Simulation summary

1H-AlCaSi
functional: r²SCAN
formation energy: -0.45 eV atom⁻¹

Ti<sub>3</sub>Fe<sub>9</sub>O<sub>16</sub> (P-1)
functional: r2SCAN+U
bulk modulus: 168 GPa

In<sub>2</sub>BaTe<sub>2</sub>Se<sub>2</sub> (F222)
functional: HSE
calculated band gap: 2.26 eV

davemaoite (CaSiO<sub>3</sub>) (Pm-3m)
functional: an estimate of Ce³⁺'s light (r2SCAN+U ΔSCF and a learned potential's force constants, scaled to measurement)
estimated E<sub>em</sub> (Ce³⁺, 5d→4f): 4.02 eV

Ti5Te8 (C2/m), (010) surface
functional: r²SCAN
WF: 4.60 eV

matlockite-type BaIF (P4/nmm)
functional: r2SCAN+rVV10
shear elastic modulus: 18 GPa
Young's modulus: 47 GPa

C<sub>2</sub>H<sub>6</sub>N<sub>4</sub>S<sub>2</sub> (1 1 1) surface (C2/c)
functional: r2SCAN+rVV10
ionization energy: 5.68 eV

Sn<sub>2</sub>Co (C2/m)
functional: r²SCAN
formation energy: 0.08 eV atom⁻¹

Ti<sub>3</sub>Sc<sub>2</sub>O<sub>9</sub> (C2/m)
functional: r2SCAN+rVV10
magnetic moment per atom: 0.00 μB/atom

TiNbCu2 (P4/nmm)
functional: r²SCAN
formation energy: -0.01 eV atom⁻¹

SrNi2V2O8 (I41cd), (112) surface
functional: r2SCAN+U
surface energy: 1.00 J/m2

AlIn<sub>2</sub>N<sub>3</sub> (Cmc2<sub>1</sub>), interstitial S
functional: r²SCAN
binding energy for single-S insertion: -3.45 eV
relaxation volume Ω<sub>rel</sub> of an interstitial sulfur atom: 19.8 Å^3
ΔM<sub>tot</sub> of the cell on adding one S atom: 0.00 Bohr magnetons

Ba8Ca7La8Bi8SnO48 (C2/m)
functional: r2SCANh
formation energy: -2.55 eV atom⁻¹

Ga<sub>2</sub>Ru (Fddd)
functional: HSE
calculated minimum direct band gap: 1.50 eV

Ga<sub>2</sub>In<sub>2</sub>CuSb<sub>2</sub>PTe<sub>2</sub> (I-4m2)
functional: r2SCAN+rVV10
density: 5.64 g/cm³
formation energy ΔE<sub>cp</sub> relative to the most competing phases: 74 meV atom⁻¹
cohesive energy of the solid: 3.21 eV atom⁻¹

Co<sub>3</sub>Fe<sub>2</sub> (0 0 1) surface (I4/mmm)
functional: r²SCAN
surface energy: 2.82 J/m2

TaGaSr<sub>2</sub>O<sub>6</sub> (0 0 1) surface (I4/m)
functional: HSE06, as a correction to r2SCAN+rVV10
remark: from the mean of two faces 2.2 eV apart; about 1.9 eV more on a face of like energy
ionisation potential at the HSE06 level: 6.04 eV
E<sub>vac</sub> − E<sub>C</sub> (HSE06): 0.32 eV

Zr2RuOs (Fm-3m), (111) surface
functional: r²SCAN
WF: 3.53 eV

Ni<sub>3</sub>Sr (P6<sub>3</sub>/mmc)
functional: r²SCAN
elongation ratio of the Wulff shape: 1
flatness of the equilibrium crystal shape: 1.22
surface area fraction of the dominant form on the equilibrium crystal shape: 37 %
⟨γ⟩_Wulff: 1.29 J/m2
energy of formation of a 5 nm nanocrystal: 0.178 eV atom⁻¹
Wulff crystal sphericity: 0.95

TiRb<sub>2</sub>TeO<sub>6</sub> (R3)
functional: r²SCAN
self-trapped hole level depth: 2.58 eV
self-trapping energy for holes: 1.01 eV

Ti<sub>3</sub>PtBa<sub>4</sub>O<sub>12</sub> (P3m1)
functional: r²SCAN
magnetic moment per atom: 0.00 μB/atom

BiZnVO5 (P21/c)
functional: HSE
calculated band gap: 4.32 eV

B2 AgMg (1 1 1) surface (Pm-3m)
functional: r²SCAN
WF: 3.78 eV

Nb<sub>2</sub>TiZnO<sub>8</sub> (C2/c)
functional: r²SCAN
formation energy: -2.82 eV atom⁻¹

NbZrO<sub>4</sub>F (Cc)
functional: the study of doping limits (r2SCAN, against HSE06's band edges)
E<sub>F</sub> − E<sub>V</sub> at the p-type doping limit: 2.60 eV

Sn<sub>4</sub>Cu<sub>8</sub>Sr<sub>3</sub> (P6<sub>3</sub>mc)
functional: RPBE
H adsorption energy (RPBE): -0.49 eV

GaIn<sub>7</sub>Sb<sub>24</sub>S<sub>48</sub> (Cm)
functional: HSE06+D3
atomic volume: 24.3 Å³ per atom

BaCaFeF7 (P21/c)
functional: r2SCAN+U
bulk modulus: 56 GPa

Rb<sub>2</sub>Se<sub>2</sub> (P-62m)
functional: r2SCAN+rVV10
formation energy: -1.10 eV atom⁻¹

TlBiS2 (R-3m), neutral Bi vacancy, Bi-rich
functional: r²SCAN
E<sub>form</sub>: 2.90 eV

AlIrTiLi (F-43m)
functional: r²SCAN
magnetic moment per atom: 0.16 μB/atom

CsCl-type FeTi (1 1 1) surface, ISPIN = 1
functional: r²SCAN
surface energy: 3.25 J/m2